HfNbGe2 [R-3m]
functional: PET-MAD-S 1.6 (machine-learned potential)
E_form: -0.42 eV per atom

Al4RhCu3 [No. 229]
functional: RPA@r2SCAN
E_form: -0.42 eV per atom